| crystal | space group | case | functional | remark | result |
|---|---|---|---|---|---|
| MgCd2S3 | P-3m1 | (10-10) surface, 6.5 Å film | HSE06 | - | calculated bandgap energy 1.65 eV |
| AuMgBa | No. 157 | neutral Mg self-interstitial, 27-atom supercell, referenced to the pure elements | r²SCAN+SOC | doubtful: it includes the strain energy of another functional's geometry | defect formation energy 1.25 eV |